compound; system; theory; remark; result
a free-standing (101) film of 3 cation layers cut from tetragonal (P42/nmc) Hf0.5Zr0.5O2; indexed on a 3.6 × 3.6 × 5.2 Å cell, Hf and Zr in alternate planes, with 4 H2O taken up on each face per 45 Å² cell; r2SCAN on r2SCAN+rVV10 geometries; "not checked against measurements; it may have no barrier to the lower form; only metastable"; E_rel w.r.t. monoclinic P21/c bulk and H2O(g) at 0 K -41.6 meV per cation
InGaZnO4 with an amorphous structure; "O atom (neighbours Ga at 1.85 Å (which has 4 O), Ga at 1.89 Å (4 O), Zn at 1.93 Å (4 O); 3.27 Å from the defect) at an O vacancy (charge +2; the missing O was bonded to 2 In and 1 Zn; nearest metals In at 2.2 Å, Ga at 2.4 Å, Zn at 2.7 Å, Ga at 3.0 Å and In at 3.0 Å), smeared by 1 eV, energy axis anchored to the peak position measured for ZnO"; LAK with a full core hole on r2SCAN geometries; "such values missed their lab check; a learned potential made the glass"; "leading-edge position of the O K-edge XAS at σ_abs = 0.25 Mb 532.83 eV; center of gravity of the O K-edge absorption from 528 to 548 eV 538.57 eV; O K-edge XAS peak position (only peak) 535.4 eV"